| crystal | symmetry | system | method | remark | result |
|---|---|---|---|---|---|
| amorphous oxide with a metal composition of In:Ga:Zn = 1:3:6 | - | In atom (bonded to 5 O; 3.29 Å from the defect) at interstitial H (charge -1; as H on metal; nearest metals Ga at 1.6 Å, Ga at 2.3 Å, Zn at 2.6 Å, Zn at 3.1 Å and Zn at 3.3 Å) | HSE06 on r2SCAN geometries | such values missed their lab check, which had only other elements; a learned potential made the glass; usually not the lowest form at this charge | C_Q(¹¹⁵In) 192 MHz |
| dried amorphous SiO2, with strained, exposed Si and 1.4 free OH per nm² | - | N atom (bonded to H and 2 C) of intact adsorbed imidazole, coverage 0.69 per nm² | HSE06 ΔSCF on r2SCAN+rVV10 geometries | not checked against measurements; one small patch, and a learned potential made the glass; the surface is metastable, as it has a lower form | core-level N 1s binding-energy shift (relative to N bonded to H and 2 C in gaseous imidazole) 1.82 eV |
| the gas-phase reaction ZrCl3(NHiPr) → ZrCl3 + NHiPr | - | - | r2SCAN-D4//PBE0-D3(BJ) | not checked against measurements | BDE at 298 K 387.2 kJ/mol |
| BN (boron nitride) | No. 216 | coherent (111) twin boundary, rotation twin, repeat distance 36 Å along the normal | TASK on r2SCAN geometries | not checked against measurements; a shift away from the gap comes only from the repetition | calculated band-gap shrinkage -0.047 eV; valence band maximum relative to that of the perfect crystal 0.014 eV; conduction band offset relative to the perfect crystal (positive upward) 0.061 eV |
| amorphous Si3N4 with 4.3 NH2 and 4.3 NH per nm² | - | reaction N-H* + Zr(NMe2)4 → N-Zr(NMe2)3* + HNMe2 (Zr(NMe2)4 = tetrakis(dimethylamido)zirconium), 1.16 nm² cell | r2SCAN+rVV10 | crowded by its periodic images; one patch of a glass that a learned potential made; the slab has a lower form | q_Bader of the reacting Zr atom at the transition state 2.45 e |
| Co(0001) with adsorbed CNC(CH3)NC | - | - | r2SCAN+rVV10//rev-vdW-DF2 | the same calculation in rev-vdW-DF2 missed its lab check | reaction energy to form it from the gases CH4, NH3 and H2 6.35 eV |
| hydroxylated MgO(111) surface (13.1 bridging OH per nm²) after adsorption of 2.2 HF per nm² | - | surface area of 0.92 nm² per cell | rev-vdW-DF2//r2SCAN+rVV10 | a rebuilt layer, which a real surface needn't reach | E_vac(modified) − E_vac(unmodified), each relative to the potential deep in the slab 1.23 eV |
| surface reaction MoOCl4* + Zn* ⟶ MoOCl3* + ZnCl* on the Mo(110) slab | - | - | harmonic transition-state theory on rev-vdW-DF2 | this method missed its lab check on barriers; only an estimate, as no saddle converged | log10(k_f/s⁻¹) at 200 °C, per site at unit coverages 11.1; log10(k_f/s⁻¹) at 300 °C, per site at unit coverages 11.3; log10(k_f/s⁻¹) at 400 °C, per site at unit coverages 11.4; log10 of the reverse rate coefficient in s⁻¹ per surface site at 300 °C, for unit coverages of the reacting species 7.4 |
| clean TiN (100) facet | - | reaction [C2H3O2]* + Mo(C6H6)2 → [C2H3O2]Mo(C6H6)* + C6H6 at a full inhibitor layer of acetic acid (bound by AcOH → C2H3O2* + ½ H2; 5.6 per nm²), less one molecule per cell,, A = 1.78 nm² per cell | optB88-vdW//r2SCAN+rVV10 | not checked against measurements; a structure isn't fully relaxed | E(separated products) − E(separated reactants) -0.93 eV |
| wz-Al0.67Sc0.33N with a cation-site Y concentration of 4.17% | - | 0 GPa, Al30Sc16Y2N48 quasirandom supercell, single configuration | DFT-HSE06 | the same calculation in r2SCAN+rVV10 missed its lab check | k_t² 23.1 % |
| gas-phase electron-impact dissociative ionization SnClI3 + e⁻ → I⁺ + SnClI2 + 2e⁻ | - | - | PBE0-D3(BJ)//ωB97X-D3(BJ) | not checked against measurements | 0 K thermochemical threshold energy 12.66 eV |
| α-Al2O3 | R-3c | Mn on Al's site, in its lowest form at each charge | DD-r2SCAN | not checked against measurements | relaxation volume in charge state 0 4.0 Å^3 |
| surface reaction CH3N(CH3)CHC(CH2)O* + O* ⟶ CH3N(CH2)CHC(CH2)O* + OH* on the Cu(111) slab | - | - | RPBE//rev-vdW-DF2 | - | energy barrier measured from the isolated adsorbed reactants 0.46 eV |
| Li interstitial inside the layer of free-standing monolayer 2H-MoTe2 | - | - | DFT-HSE06 | the same atoms are lower as another defect; not checked against measurements | binding energy of the free neutral atom to the sheet (positive if bound) 0.56 eV |
| hydroxylated monoclinic ZrO2(-111), with 4.5 bridging OH per nm², carrying the product of Mo(CO)6 → Mo(CO)5* + CO | - | reaction Mo(CO)5* + H2 → Mo(CO)4(H2)* + CO, A = 1.33 nm² per cell | rev-vdW-DF2//r2SCAN+rVV10 | not checked against measurements; the ligand could probably leave far faster unaided | ΔE‡ (from the adsorbed state) 1.21 eV; TS energy relative to separated reactants 1.05 eV |
| reaction MoCl5* + Si* → MoCl4* + SiCl* on Si-terminated tetragonal MoSi2(112) precovered with 16.9 Si per nm² | - | in-plane cell area 1.24 nm² | RPBE//rev-vdW-DF2 | the layer has a lower arrangement that the search missed; the surface itself rearranges; the layer rearranges into a lower form than its reference | transition-state destabilisation relative to the clean surface, both energies referenced to the gas (positive = less stable) 0.64 eV |